Simulation summary

## BN (F-43m), C on N's site next to a vacancy of N, charge 0, Cs symmetry
PBEsol at r2SCAN's lattice results
⟨d(C–B)⟩ over 3 B neighbors of the defect C: 1.541 Å